formula, space group, method, result
AcCe2Cs3Se6, #12, r2SCAN+rVV10, nearest-neighbour Ce–Se distance 3.01 Å; nearest-neighbour Ac–Se distance 3.11 Å; nearest-neighbour Cs–Se distance 3.58 Å
PdAl3, P21/m, r²SCAN, ε2 at 0.5 eV excluding the intraband (Drude) term 64; ε2 at 0.75 eV excluding the intraband (Drude) term 63; ε2 at 1 eV excluding the intraband (Drude) term 57; ε2 at 1.25 eV excluding the intraband (Drude) term 48; ε2 at 1.5 eV excluding the intraband (Drude) term 36; ε2 at 2 eV excluding the intraband (Drude) term 28